First-principles data

When a Zn atom (bonded to 5 O; 2.37 Å from the defect) at interstitial H (charge +1; as a hydroxyl; nearest metals Zn at 2.3 Å, Zn at 2.4 Å, In at 2.5 Å, Ga at 2.7 Å and Ga at 3.4 Å) in low-density non-crystalline InGaZnO4 (mass density 5.53 g/cm³) is calculated with LAK on r²SCAN geometries (remark: such values missed their lab check; a learned potential made the glass), the C_Q(⁶⁷Zn) is 14.0 MHz.